AuIn2 (space group Fm-3m), +3% biaxial strain in the (111) plane, other dimensions held by RPBE → density of states within about 0.2 eV of the Fermi energy 0.393 states/eV per atom, average electron speed at the Fermi level 10.89 10⁵ m/s, direction-averaged in-plane stress σ_ip (positive for tension) 2.479 GPa
rutile-type IrO2 by PW91 → density of states within about 0.2 eV of the Fermi energy 0.475 states/eV per atom
AlB2-type YB2 (space group P6/mmm), pressure: 3 GPa by BLYP → density of states within about 0.2 eV of the Fermi energy 0.321 states/eV per atom, average electron speed at the Fermi level 5.909 10⁵ m/s, direction-averaged ω_p 5.023 eV, in-plane Drude plasma frequency 5.189 eV, Drude plasma frequency for light polarized along c 4.675 eV, direction-averaged ρλ 12.06 10⁻¹⁶ Ω m²
B2 CoAl (space group Pm-3m) by PBEsol → density of states within about 0.2 eV of the Fermi energy 0.402 states/eV per atom
NiCu2 (space group Immm) by r2SCAN → density of states within about 0.2 eV of the Fermi energy 0.522 states/eV per atom, average electron speed at the Fermi level 5.063 10⁵ m/s
alpha-Zr (space group P6_3/mmc), +1.2% uniaxial deformation along [11-20] by r2SCAN → density of states within about 0.2 eV of the Fermi energy 0.847 states/eV per atom, direction-averaged ω_p 4.049 eV, direction-averaged ρλ 14.49 10⁻¹⁶ Ω m², strain-induced change in total energy 1.066 meV/atom, stress along the uniaxial loading direction (positive for tension) 1.205 GPa
TaNbC (space group P3m1) by PBE → density of states within about 0.2 eV of the Fermi energy 0.287 states/eV per atom
Heusler ScNi2Sn by PBEsol → density of states within about 0.2 eV of the Fermi energy 0.636 states/eV per atom, average electron speed at the Fermi level 3.767 10⁵ m/s
IrCu (space group P4/mmm) by PBE → density of states within about 0.2 eV of the Fermi energy 1.570 states/eV per atom, average electron speed at the Fermi level 3.376 10⁵ m/s
Ta2WN3 (space group P-6) by r2SCAN → density of states within about 0.2 eV of the Fermi energy 0.360 states/eV per atom, G_H 146.6 GPa, modulus of elasticity (Hill average) 383.0 GPa, stiffness matrix element C11 493.0 GPa, stiffness matrix element C12 264.7 GPa, stiffness matrix element C13 209.8 GPa
ZrMo2 Laves phase, pressure: 2.5 GPa by LDA → density of states within about 0.2 eV of the Fermi energy 0.537 states/eV per atom
HfZrSiN3 (space group I4mm) by PBE → density of states within about 0.2 eV of the Fermi energy 0.132 states/eV per atom
Pt2Ga3 (space group P-3m1) by PBEsol → density of states within about 0.2 eV of the Fermi energy 0.228 states/eV per atom, direction-averaged ω_p 5.160 eV, in-plane Drude plasma frequency 5.637 eV, Drude plasma frequency for light polarized along c 4.039 eV, direction-averaged ρλ 16.80 10⁻¹⁶ Ω m², in-plane ρ_0 × λ (⊥ c) 14.45 10⁻¹⁶ Ω m²
Al2La (space group Fd-3m), keeping the Mg2La lattice by PBEsol → density of states within about 0.2 eV of the Fermi energy 0.776 states/eV per atom
NiAs-type PtSn (space group P63/mmc), -3.6% biaxial strain in the (0001) plane, other dimensions held by optB88-vdW → density of states within about 0.2 eV of the Fermi energy 0.385 states/eV per atom, average electron speed at the Fermi level 8.978 10⁵ m/s, strain-induced change in total energy 53.78 meV/atom, direction-averaged in-plane stress σ_ip (positive for tension) -12.57 GPa
Pt (space group Fm-3m), +2.4% biaxial strain in the (001) plane by PBE → density of states within about 0.2 eV of the Fermi energy 1.875 states/eV per atom, average electron speed at the Fermi level 4.051 10⁵ m/s, strain-induced change in total energy 11.63 meV/atom, direction-averaged in-plane stress σ_ip (positive for tension) 4.453 GPa
CoAgAl2 (space group Fm-3m) by PBE → density of states within about 0.2 eV of the Fermi energy 0.588 states/eV per atom, average electron speed at the Fermi level 5.174 10⁵ m/s
L12 ScAl3 (space group Pm-3m), keeping the ScGa3 lattice by PBE → density of states within about 0.2 eV of the Fermi energy 0.348 states/eV per atom
WPtGe2 (space group Fm-3m) by r2SCAN → density of states within about 0.2 eV of the Fermi energy 0.239 states/eV per atom, average electron speed at the Fermi level 7.150 10⁵ m/s, G_H 69.60 GPa, modulus of elasticity (Hill average) 187.0 GPa, stiffness matrix element C11 350.9 GPa, stiffness matrix element C12 123.2 GPa
B2 W0.5Mo0.5 by r2SCAN → density of states within about 0.2 eV of the Fermi energy 0.467 states/eV per atom, average electron speed at the Fermi level 6.578 10⁵ m/s, direction-averaged ω_p 7.367 eV, direction-averaged ρλ 7.504 10⁻¹⁶ Ω m²
Al2N (space group I4_1/amd) by PBEsol → density of states within about 0.2 eV of the Fermi energy 0.384 states/eV per atom, direction-averaged ω_p 5.742 eV, in-plane Drude plasma frequency 6.437 eV, Drude plasma frequency for light polarized along c 4.003 eV, direction-averaged ρλ 9.715 10⁻¹⁶ Ω m², in-plane ρ_0 × λ (⊥ c) 7.663 10⁻¹⁶ Ω m²
C15 LuNi2 by r2SCAN → density of states within about 0.2 eV of the Fermi energy 0.595 states/eV per atom
D022 NbAl3 (space group I4/mmm), +1% uniaxial strain along [110] by PBEsol → density of states within about 0.2 eV of the Fermi energy 0.134 states/eV per atom, direction-averaged ω_p 1.661 eV, direction-averaged ρλ 68.93 10⁻¹⁶ Ω m², strain-induced change in total energy 1.484 meV/atom, stress along the uniaxial loading direction (positive for tension) 2.988 GPa
AgAl3 (space group Pm-3m) by WC → density of states within about 0.2 eV of the Fermi energy 0.342 states/eV per atom, average electron speed at the Fermi level 12.94 10⁵ m/s